Simulation summary

| compound | case | functional | remark | O 1s chemical shift in binding energy, referenced to the average of all O sites in the defect-free film [eV] |
|---|---|---|---|---|
| amorphous InGaZnO4 of low density (5.24 g/cm³) | O atom (neighbours Zn at 1.92 Å (which has 3 O), Zn at 1.94 Å (4 O), In at 2.08 Å (5 O); 2.77 Å from the defect) at interstitial H (charge -1; as H on metal; nearest metals Zn at 1.8 Å, In at 1.9 Å, In at 2.8 Å, Ga at 2.8 Å and In at 3.1 Å) | LAK ΔSCF on r²SCAN geometries | not checked against measurements; a learned potential made the glass; usually not the lowest form at this charge; without the cell's charged background, about 0.2 eV higher per unit of positive charge | -0.76 |